Computed values

[rev-vdW-DF2] pristine (1̄11) facet of monoclinic-phase ZrO₂, ordered monolayer of the carboxylic acid C3H6O2 (R-COOH → RCOO* + H*, R = ethyl, H* on a surface anion) (remark: this kind of calculation missed its lab check): more stable of the coverages 2.25 and 4.51 by energy per molecule = 2.25 molecules/nm²
[transition-state theory on CCSD(T)//PBE0-D3(BJ)] gas-phase reaction Ir(C5Me5)(CO)2 + H2 → IrH(CO)2 + C5Me5H (remark: not checked against measurements; the saddle lies below the separated products; oxidative addition wasn't searched): log10(k_obs/s⁻¹) under pseudo-first-order conditions, 100 Pa co-reactant, 200 °C = -13.9, log10(k_obs/s⁻¹) under pseudo-first-order conditions, 100 Pa co-reactant, 300 °C = -10.8, log10(k_obs/s⁻¹) under pseudo-first-order conditions, 100 Pa co-reactant, 400 °C = -8.6
[r2SCAN meta-GGA] In-Ga-Zn oxide (amorphous, 10:1:1 metal atomic ratio), O atom (bonded to 4 In at 2.10 to 2.36 Å), defect-free, quenched sample 3 (remark: such values missed their lab check; a learned potential made the glass): ¹⁷O QCC (C_Q) = -2.24 MHz, electric field gradient asymmetry parameter = 0.69
[r2SCAN + T-matrix and Boltzmann transport] zincblende InP in F4̄3m, no. 216, Oᵢ defect, neutral, 1e20 defects/cm³ (remark: this method missed its lab check; rough, as an atom is too loosely held to be harmonic): average inverse relaxation time for phonon-defect scattering at 0.5 THz (force-constant change ΔK only) = 0.042 ns⁻¹, average inverse relaxation time for phonon-defect scattering at 1 THz (force-constant change ΔK only) = 44 ns⁻¹, average inverse relaxation time for phonon-defect scattering at 1.5 THz (force-constant change ΔK only) = 24 ns⁻¹, average inverse relaxation time for phonon-defect scattering at 2 THz (force-constant change ΔK only) = 44 ns⁻¹, average inverse relaxation time for phonon-defect scattering at 3 THz (force-constant change ΔK only) = 33 ns⁻¹